DFT results

formula, symmetry, system, theory, electron work function [eV]
Pd4Bi3, I4/mmm, "(101) face, 10.4 Å thick layer", HSE06, 4.28
MgLaPt, P4/nmm, "(100) surface, 4.2 Å film", TM, 2.44
Co2Pd3, R-3m, "(10-11) face, 9.2 Å thick layer", r2SCAN, 4.69
MnAu2Ga, Fm-3m, "(110) face, 4.5 Å thick layer", WC, 4.65